compound  space group  theory  result
NiVAsO6  P-31c, trigonal  r2SCAN+U shifted to the HSE06 gap  refractive index at long wavelengths 2.44; electronic permittivity 5.95; refractive index at 589 nm 2.66; birefringence at long wavelengths 0.182; birefringence at 589 nm 0.195; onset of direct absorption at 1 per μm 2.79 eV
C11H23Cl2NSi2Ti  P-1  r2SCAN+rVV10  volume 9.9 Å³ per atom
BaIr3Ga2  P6/mmm  r²SCAN  quadrupole coupling size (Ga) 36.7 MHz; highest NQR line (Ga) 18.3 MHz
La2Rh2Bi  P4/mbm, tetragonal  r²SCAN  volume 23.9 Å³ per atom